DFT results

Q: What does PBEsol on HSE06 geometries give for the Cl–Al complex (Cl_O–Al_Zr) in monoclinic zirconia [P2_1/c] (charge -1, spin 1/2, on the O site with 3 Zr at a mean 2.09 Å, about C1 symmetry, nucleus: Zr with 7 O at 2.05 to 2.30 Å, 3.29 Å from the atom with the most spin) (remark: hardly checked against measurements for such a metal; the orbital term is left out, and may be large; the isotropic part lacks core polarization)?
A: The ⁹¹Zr dipolar hyperfine term T (A∥ = a_iso + 2T) is -1.51 MHz.